Computed values

| Compound | Space group | System | Method | Average DOS within approximately ±0.2 eV of the Fermi level [states/eV per atom] | Fermi-surface average of vF [10⁵ m/s] |
|---|---|---|---|---|---|
| tantalum disulfide | R3̄m, no. 166 | -1% uniaxial strain parallel to [112̄0] | HSE06+D3(BJ) | 0.379 | 6.820 |